beta-silicon nitride, H in an interstitial position, net spin moment: 1 μB for charge 0, 0 μB for charge -1, metastable defect configuration for charge 0
functional: DFT (r2SCAN)
remark: one charge is never the lowest (negative U); from an extrapolated curve; such values missed their lab check
relaxation energy (charge 0, from the geometry of charge -1): 1.27 eV
Huang Rhys factor (charge 0, from the geometry of charge -1): 19

4H-silicon carbide, F incorporated on the C sublattice, C_k site, net magnetic moment 1 μB when the charge is +2 and 0 μB when it is +1
functional: HISS
remark: one charge is never the lowest (negative U); such values missed their lab check
relaxation energy (charge +2, from the geometry of charge +1): 1.17 eV
Huang Rhys factor (charge +2, from the geometry of charge +1): 39
effective phonon energy (charge +2, along the +2/+1 configuration coordinate): 29 meV
relaxation energy (charge +1, from the geometry of charge +2): 0.82 eV
Huang Rhys factor (charge +1, from the geometry of charge +2): 21
effective phonon energy (charge +1, along the +2/+1 configuration coordinate): 35 meV